Crystal & Symmetry & System & Theory & Remark & Result & expt. \\
\hline
rhombohedral ordered InP$_{0.5}$As$_{0.25}$Sb$_{0.25}$ & R3m, No. 160 & neutral missing phosphorus atom (VP) (site 2 of 2), 32-site supercell, all Δμ = 0 relative to the elemental phases & r²SCAN & doubtful & formation energy 2.15 eV & - \\
monoclinic RuIr$_2$NiSi$_8$ & P2/m, No. 10 & - & r²SCAN & - & formation energy -0.43 eV/atom & - \\
cubic cesium hexafluorogermanate & Fm$\bar{3}$m, No. 225 & (110) surface plane, film thickness 13.0 Å & PBE0@PBE & - & electron affinity 1.41 eV & - \\
SnSiGe2 & R3m & - & GGA-PBE & doubtful & density of states within about 0.2 eV of the Fermi level 0.046 states/eV per atom & - \\
α-cristobalite SiO2 & P43212 & - & PBE+D3(BJ) & doubtful: it includes the strain energy of another functional's geometry & formation energy -2.82 eV/atom & formation enthalpy -904.55 kJ/mol (low cristobalite (α), 298 K) \\
tetragonal ThGeTe & I4/mmm, No. 139 & chlorine at the tellurium position (ClTe), 1 out of 10 & GGA-PBEsol & doubtful & density of states within about 0.4 eV of the Fermi level 0.283 states/eV per atom & - \\
AlNbO4 & Cmmm & (010) surface, 12.9 Å film & HSE06@PBE & - & theoretical band gap 3.57 eV & - \\
Janus PtSSe & - & sheet, 1L & PBE+D3(BJ) & doubtful & ionization potential 6.34 eV & - \\
willemite-II Si3N4 & I-43d & Ga substituting for Si, 1 in 12 & GGA-PBE & doubtful & net spin moment of the cell 1 μB & - \\
titanium monosilicide & - & (100) film, approximately 7 Å thick, with Ta on the outermost Ti sites & GGA-PBEsol & - & density of states within about 0.2 eV of the Fermi level 0.691 states/eV per atom & - \\
orthorhombic ordered GeS$_{0.5}$Se$_{0.5}$ & Pmc2$_1$, No. 26 & - & rev-vdW-DF2 & - & electron effective mass 0.24 m_e & - \\
Hf2SiSn & P21/m & (010) surface, 7.8 Å film & GGA-PBEsol & - & density of states within about 0.2 eV of the Fermi level 0.536 states/eV per atom & - \\
Al2PAs & P3m1 & (11-20) surface, 7.9 Å film & GGA-PBEsol & - & surface energy 0.79 J/m2 & - \\
rhombohedral Sb2Te3 & R-3m & neutral Sb vacancy, 35-atom cell, Sb-rich & MACE-MPA-0+D3(BJ) (machine-learned potential) & - & formation energy 0.94 eV & - \\
tetragonal SrAuSi$_3$ & I4mm, No. 107 & palladium at the gold position (PdAu), 1 out of 5 & vdW-DF-C09 & - & density of states within about 0.4 eV of the Fermi level 0.282 states/eV per atom & - \\
Sn$_2$GeSSe$_5$ & - & indium at the tin position (InSn) (next to 2 S and 4 Se) in a sheet, 7.14% In substitution & GGA-PBE & doubtful & work function 5.78 eV & - \\
ZrSiN2F2 & - & (010) film, about 7 Å thick (on the ordered crystal's own axes), with Br for the outermost F & GGA-PBEsol & - & mean distance to the nearest neighbour 1.817 Å; height between the outermost atoms 8.739 Å; distance from a replaced site to the nearest atom of the rest of the film 2.408 Å & - \\
rhombohedral ordered In$_{0.5}$Ga$_{0.5}$P$_{0.5}$As$_{0.5}$ & R3m, No. 160 & (11$\bar{2}$0) surface plane, film thickness 6.2 Å & PBEsol+D3(BJ) & doubtful: it includes the strain energy of another functional's geometry & surface energy 0.98 J/m2 & - \\
YScAl2N4 & Pmm2 & - & GGA-PBE & - & hole mass (harmonic mean over directions) 0.431 m_e & - \\
potassium & - & (001) film, approximately 8 Å thick, with Li on the outermost K sites & GGA-PBE & - & theoretical band gap 0.00 eV & - \\
beta-zinc pyrovanadate & C2/m, No. 12 & (110) surface plane, film thickness 10.1 Å & HSE & - & theoretical band gap 3.84 eV & - \\
orthorhombic hafnium silicate & Cmmm, No. 65 & (010) surface plane, film thickness 9.8 Å & GGA-PBE & - & surface energy 1.35 J/m2 & - \\
monoclinic ordered Si$_{0.5}$Ge$_{0.5}$ & C2/m, No. 12 & neutral copper interstitial (Cu$_{\mathrm{i}}$), -1% biaxial strain in the (11$\bar{2}$0) plane (cubic {110}), 36-atom supercell, Si-rich conditions & DFT-LDA & doubtful & formation energy 1.55 eV & - \\
LaTaO4 & P2/c & (010) surface, 17.0 Å film & r²SCAN & - & ionization potential 7.03 eV & - \\